Calculated properties

Crystal  Symmetry  Functional  Formation enthalpy [eV/atom]  experiment
Ca2SiS4  No. 11  MACE-MPA-0+D3(BJ) (machine-learned potential)  -1.66  -
Eu2CN2O2  No. 164  SevenNet-0 (machine-learned potential)  -1.68  -
Al5CuPtAg  No. 99  PET-OMat-S (machine-learned potential)  -0.27  -
VW3S4Te4  Pm  r²SCAN+D3(BJ)  -0.52  -
Cr2Pt2AgAu3  Fmmm  HSE06  -0.17  -
La6Co2Ni  P-31m  HSE06  0.02  -
Sn2Cd3S2Te3  No. 160  PBEsol  -0.33  -
VTaZr2Ge2  No. 71  r2SCAN  -0.75  -
Sb3AlN2As2  No. 156  r²SCAN+SOC  0.02  -
Pt8TaZr  No. 65  HSE06  -0.43  -
Al3Rh2  No. 164  PBEsol  -0.81  -
Ni2In-type SrH2  -  RPA@r²SCAN  -0.60  SrH2 (distorted PbCl2 type, Pnma): formation enthalpy -42.3 kcal/mol
ordered Cs1.5Rb0.5Se  No. 115  SCAN+rVV10  -1.26  -
InIr3B  No. 166  MACE-MPA-0 (machine-learned potential)  -0.15  -
Al3Co3Nb2TaLi3  No. 1  PBEsol  -0.19  -
HgZnCuBS4  No. 82  PET-OMAD-S (machine-learned potential)  -0.45  -